Simulation summary

Ti3CN2 (C2/c, monoclinic) / r2SCAN / plasma energy ħω_p (r2SCAN) 5.63 eV / 300 K resistivity of 8-nm-wide square nanowires calculated with the r²SCAN functional 25.9 micro-ohm cm / Ziman resistivity ρe-ph at T = 77 K (r²SCAN) 0.81 micro-ohm cm / Drude mean free time of electrons at 300 K from the r2SCAN functional 9.6 fs / temperature coefficient of resistivity (TCR) due to electron-phonon scattering at 300 K 0.485 % per K / r2SCAN electrical resistivity anisotropy ratio (max/min) 1.85
Au2ZnHg2Te4 (I-42m, tetragonal) / r2SCAN+rVV10 / calculated Eg^dir 0.60 eV
Ni4MgDyH6 (F-43m, cubic) / r2SCAN (remark: 4f moments left out) / max. atomic moment 0.53 μ_B / μ0M 0.00 T / abs(P(EF)) 0.00 % / ferromagnetic stabilization energy relative to the lowest competing magnetic order -14 meV per magnetic atom
Al6Yb2SrBa6O18 (R-3m, rhombohedral) / HSE06 / calculated band gap 1.9 eV